Calculated properties

Q: What does ωB97M-V//r2SCAN+rVV10 give for CH$_3$ on Si(100)-(2×1) with each dimer atom capped by a single H (coverage 0.85 per nm², reacted: CH4 (with H from the surface, unbound)) (remark: not checked against measurements; other products may be lower)?
A: The reactive adsorption energy from the gas (negative if exothermic) is -1.32 eV.